We ran harmonic phonons (r²SCAN+U, with PBEsol+U's Born charges) on pyrochlore Lu2V2O7 (element: Lu) and found that its lowest optical phonon frequency at Γ from r2SCAN+U (negative if imaginary) is 35 1/cm, its highest zone-centre mode frequency from r²SCAN+U, neglecting LO–TO splitting is 766 1/cm, its lowest vibrational frequency among modes that double the unit cell (r2SCAN with Hubbard U, negative for an unstable mode) is 20 1/cm, its lowest phonon frequency ω_min in r2SCAN+U (negative if imaginary, otherwise set to 0) is 0 1/cm, its upper limit of the r²SCAN+U phonon spectrum is 788 1/cm and its average phonon frequency (r2SCAN+U) is 332 1/cm.